Calculated properties

Formula & Space group & Case & Functional & Result \\
\hline
CsSnSeS2 & #2 & Mössbauer hyperfine parameters of 119Sn & r²SCAN+rVV10 & Sn isomer shift relative to CaSnO3 or SnO2 1.27 mm/s; quadrupole splitting ΔE_Q of Sn 0.59 mm/s; tin electric field gradient (V_zz) -6.89 ×10²¹ V/m²; EFG asymmetry parameter η at the Sn site 0.50 \\
La2NiSnN & #11 & Mössbauer hyperfine parameters of 119Sn & r2SCAN & Sn isomer shift relative to CaSnO3 or SnO2 1.86 mm/s; quadrupole splitting ΔE_Q of Sn -1.25 mm/s; tin electric field gradient (V_zz) 14.3 ×10²¹ V/m²; EFG asymmetry parameter η at the Sn site 0.56 \\
LaNiCuGaSn & #129 & Mössbauer hyperfine parameters of 119Sn & r2SCAN & Sn isomer shift relative to CaSnO3 or SnO2 1.71 mm/s; quadrupole splitting ΔE_Q of Sn 1.19 mm/s; tin electric field gradient (V_zz) -14.3 ×10²¹ V/m²; EFG asymmetry parameter η at the Sn site 0.00 \\
Pd3PtSn & #62 & Mössbauer hyperfine parameters of 119Sn & r2SCAN & Sn isomer shift relative to CaSnO3 or SnO2 1.48 mm/s; quadrupole splitting ΔE_Q of Sn -0.15 mm/s; tin electric field gradient (V_zz) 1.62 ×10²¹ V/m²; EFG asymmetry parameter η at the Sn site 0.79 \\
AgSn2Bi & R-3m & 119Sn Mössbauer spectrum & r²SCAN+rVV10 & Sn isomer shift relative to CaSnO3 or SnO2 2.66 mm/s; quadrupole splitting ΔE_Q of Sn 0.68 mm/s; tin electric field gradient (V_zz) -8.19 ×10²¹ V/m²; EFG asymmetry parameter η at the Sn site 0.00 \\
Ag8SnTe6 & #31 & Mössbauer hyperfine parameters of 119Sn & r²SCAN+rVV10 & Sn isomer shift relative to CaSnO3 or SnO2 1.84 mm/s; quadrupole splitting ΔE_Q of Sn -0.25 mm/s; tin electric field gradient (V_zz) 2.98 ×10²¹ V/m²; EFG asymmetry parameter η at the Sn site 0.15 \\
SrPdIn2Sn & I4mm & 119Sn Mössbauer spectrum & r2SCAN & Sn isomer shift relative to CaSnO3 or SnO2 2.04 mm/s; quadrupole splitting ΔE_Q of Sn 0.29 mm/s; tin electric field gradient (V_zz) -3.48 ×10²¹ V/m²; EFG asymmetry parameter η at the Sn site 0.00 \\
Ba2MgSnS5 & #36 & Mössbauer hyperfine parameters of 119Sn & r²SCAN+rVV10 & Sn isomer shift relative to CaSnO3 or SnO2 1.35 mm/s; quadrupole splitting ΔE_Q of Sn 0.60 mm/s; tin electric field gradient (V_zz) -6.52 ×10²¹ V/m²; EFG asymmetry parameter η at the Sn site 0.81 \\
Ni14GaSn & #123 & Mössbauer hyperfine parameters of 119Sn & r2SCAN & Sn isomer shift relative to CaSnO3 or SnO2 1.34 mm/s; quadrupole splitting ΔE_Q of Sn -0.17 mm/s; tin electric field gradient (V_zz) 2.09 ×10²¹ V/m²; EFG asymmetry parameter η at the Sn site 0.00 \\
RaSnTeO6 & #149 & Mössbauer hyperfine parameters of 119Sn & r2SCAN & Sn isomer shift relative to CaSnO3 or SnO2 0.16 mm/s; quadrupole splitting ΔE_Q of Sn -0.40 mm/s; tin electric field gradient (V_zz) 4.87 ×10²¹ V/m²; EFG asymmetry parameter η at the Sn site 0.00 \\
NaScSn2F8 & P-1 & 119Sn Mössbauer spectrum & r²SCAN+rVV10 & Sn isomer shift relative to CaSnO3 or SnO2 3.39 mm/s; quadrupole splitting ΔE_Q of Sn 1.83 mm/s; tin electric field gradient (V_zz) -22.1 ×10²¹ V/m²; EFG asymmetry parameter η at the Sn site 0.02 \\
Cu4Sn2S5 & #166 & Mössbauer hyperfine parameters of 119Sn & r2SCAN & Sn isomer shift relative to CaSnO3 or SnO2 3.74 mm/s; quadrupole splitting ΔE_Q of Sn -0.03 mm/s; tin electric field gradient (V_zz) 0.37 ×10²¹ V/m²; EFG asymmetry parameter η at the Sn site 0.00 \\
Rb4SnSiS6 & #8 & Mössbauer hyperfine parameters of 119Sn & r²SCAN+rVV10 & Sn isomer shift relative to CaSnO3 or SnO2 1.27 mm/s; quadrupole splitting ΔE_Q of Sn 1.29 mm/s; tin electric field gradient (V_zz) -13.8 ×10²¹ V/m²; EFG asymmetry parameter η at the Sn site 0.91 \\
C6H16Cl2P2Sn & #2 & Mössbauer hyperfine parameters of 119Sn & r²SCAN+rVV10 & Sn isomer shift relative to CaSnO3 or SnO2 3.27 mm/s; quadrupole splitting ΔE_Q of Sn 1.94 mm/s; tin electric field gradient (V_zz) -22.4 ×10²¹ V/m²; EFG asymmetry parameter η at the Sn site 0.52 \\
ScCu2Sn2 & #139 & Mössbauer hyperfine parameters of 119Sn & r2SCAN & Sn isomer shift relative to CaSnO3 or SnO2 1.65 mm/s; quadrupole splitting ΔE_Q of Sn -0.60 mm/s; tin electric field gradient (V_zz) 7.25 ×10²¹ V/m²; EFG asymmetry parameter η at the Sn site 0.00 \\
TiCoRuSn & #216 & Mössbauer hyperfine parameters of 119Sn & r2SCAN & Sn isomer shift relative to CaSnO3 or SnO2 1.18 mm/s; quadrupole splitting ΔE_Q of Sn -0.01 mm/s; tin electric field gradient (V_zz) 0.08 ×10²¹ V/m²; EFG asymmetry parameter η at the Sn site 0.00 \\
Ni7SnAs2 & I4/mmm & 119Sn Mössbauer spectrum & r2SCAN & Sn isomer shift relative to CaSnO3 or SnO2 1.28 mm/s; quadrupole splitting ΔE_Q of Sn 0.26 mm/s; tin electric field gradient (V_zz) -3.16 ×10²¹ V/m²; EFG asymmetry parameter η at the Sn site 0.00 \\
PdIn8Sn2 & #12 & Mössbauer hyperfine parameters of 119Sn & r2SCAN & Sn isomer shift relative to CaSnO3 or SnO2 2.46 mm/s; quadrupole splitting ΔE_Q of Sn 0.42 mm/s; tin electric field gradient (V_zz) 4.42 ×10²¹ V/m²; EFG asymmetry parameter η at the Sn site 1 \\
InSnIBr4 & #12 & Mössbauer hyperfine parameters of 119Sn & r²SCAN+rVV10 & Sn isomer shift relative to CaSnO3 or SnO2 3.95 mm/s; quadrupole splitting ΔE_Q of Sn 0.90 mm/s; tin electric field gradient (V_zz) -9.66 ×10²¹ V/m²; EFG asymmetry parameter η at the Sn site 0.90 \\
Cs3Ce3SnS8 & #166 & Mössbauer hyperfine parameters of 119Sn & r²SCAN+rVV10 & Sn isomer shift relative to CaSnO3 or SnO2 1.94 mm/s; quadrupole splitting ΔE_Q of Sn 0.02 mm/s \\
PtSn2Bi2Se2 & C2/m & 119Sn Mössbauer spectrum & r²SCAN+rVV10 & Sn isomer shift relative to CaSnO3 or SnO2 2.51 mm/s; quadrupole splitting ΔE_Q of Sn 2.03 mm/s; tin electric field gradient (V_zz) -24.0 ×10²¹ V/m²; EFG asymmetry parameter η at the Sn site 0.33 \\
InSn2I5 & I4/mcm & 119Sn Mössbauer spectrum & r²SCAN+rVV10 & Sn isomer shift relative to CaSnO3 or SnO2 3.81 mm/s; quadrupole splitting ΔE_Q of Sn -0.83 mm/s; tin electric field gradient (V_zz) 9.41 ×10²¹ V/m²; EFG asymmetry parameter η at the Sn site 0.59 \\
PrNi5Sn & P63/mmc & 119Sn Mössbauer spectrum & r2SCAN & Sn isomer shift relative to CaSnO3 or SnO2 1.59 mm/s; quadrupole splitting ΔE_Q of Sn 0.90 mm/s; tin electric field gradient (V_zz) -10.8 ×10²¹ V/m²; EFG asymmetry parameter η at the Sn site 0.00 \\
Cs3Sn2I4Br3 & #44 & Mössbauer hyperfine parameters of 119Sn & r²SCAN+rVV10 & Sn isomer shift relative to CaSnO3 or SnO2 3.94 mm/s; quadrupole splitting ΔE_Q of Sn 0.22 mm/s; tin electric field gradient (V_zz) -2.28 ×10²¹ V/m²; EFG asymmetry parameter η at the Sn site 0.97 \\
Ag2BeSnTe4 & #121 & Mössbauer hyperfine parameters of 119Sn & r²SCAN+rVV10 & Sn isomer shift relative to CaSnO3 or SnO2 2.00 mm/s; quadrupole splitting ΔE_Q of Sn -0.31 mm/s; tin electric field gradient (V_zz) 3.79 ×10²¹ V/m²; EFG asymmetry parameter η at the Sn site 0.00 \\
SnAs2Te4 & R-3m & 119Sn Mössbauer spectrum & r²SCAN+rVV10 & Sn isomer shift relative to CaSnO3 or SnO2 3.32 mm/s; quadrupole splitting ΔE_Q of Sn 0.00 mm/s; tin electric field gradient (V_zz) 0.008 ×10²¹ V/m²; EFG asymmetry parameter η at the Sn site 0.00 \\
Pd2SnBi & Pmmn & 119Sn Mössbauer spectrum & r2SCAN & Sn isomer shift relative to CaSnO3 or SnO2 1.95 mm/s; quadrupole splitting ΔE_Q of Sn -0.55 mm/s; tin electric field gradient (V_zz) 6.39 ×10²¹ V/m²; EFG asymmetry parameter η at the Sn site 0.48 \\
InGa3Sn3 & P63/m & 119Sn Mössbauer spectrum & r2SCAN & Sn isomer shift relative to CaSnO3 or SnO2 2.87 mm/s; quadrupole splitting ΔE_Q of Sn -0.26 mm/s; tin electric field gradient (V_zz) 2.78 ×10²¹ V/m²; EFG asymmetry parameter η at the Sn site 0.97 \\
Pd7Al2Sn & #139 & Mössbauer hyperfine parameters of 119Sn & r2SCAN & Sn isomer shift relative to CaSnO3 or SnO2 1.60 mm/s; quadrupole splitting ΔE_Q of Sn 0.22 mm/s; tin electric field gradient (V_zz) -2.60 ×10²¹ V/m²; EFG asymmetry parameter η at the Sn site 0.00 \\
CaNi9Sn2 & #127 & Mössbauer hyperfine parameters of 119Sn & r2SCAN & Sn isomer shift relative to CaSnO3 or SnO2 1.54 mm/s; quadrupole splitting ΔE_Q of Sn 0.31 mm/s; tin electric field gradient (V_zz) -3.29 ×10²¹ V/m²; EFG asymmetry parameter η at the Sn site 0.93 \\
V8Sn & #139 & Mössbauer hyperfine parameters of 119Sn & r2SCAN & Sn isomer shift relative to CaSnO3 or SnO2 1.54 mm/s; quadrupole splitting ΔE_Q of Sn -0.69 mm/s; tin electric field gradient (V_zz) 8.32 ×10²¹ V/m²; EFG asymmetry parameter η at the Sn site 0.03 \\
MnSnSe3 & #11 & Mössbauer hyperfine parameters of 119Sn & r²SCAN+rVV10 & Sn isomer shift relative to CaSnO3 or SnO2 2.09 mm/s; quadrupole splitting ΔE_Q of Sn 0.33 mm/s; tin electric field gradient (V_zz) -3.58 ×10²¹ V/m²; EFG asymmetry parameter η at the Sn site 0.89 \\